Calculated properties

rev-vdW-DF2 run on Ni2CuAl [No. 139], (001) plane strained biaxially by +1% finished: DOS within ~0.2 eV of E_F = 0.318 states/eV per atom, Fermi-surface average of v_F = 6.951 10⁵ m/s, elastic strain energy = 0.925 meV per atom, average in-plane stress (σ_xx + σ_yy)/2 (tensile > 0) = 1.346 GPa
LDA run on ordered TaSnS3.5Se0.5 [No. 156], [11-20] axis strained uniaxially by -0.75% finished: DOS within ~0.4 eV of E_F = 0.312 states/eV per atom
r²SCAN run on Nb2Co [No. 140], under biaxial strain of +3% in the (110) plane, other dimensions fixed finished: DOS within ~0.2 eV of E_F = 0.959 states/eV per atom, elastic strain energy = 36.40 meV per atom, average in-plane stress (σ_xx + σ_yy)/2 (tensile > 0) = 11.68 GPa
SevenNet-l3i5 (machine-learned potential) run on MoCo6Ga [No. 123] finished: compression modulus = 186 GPa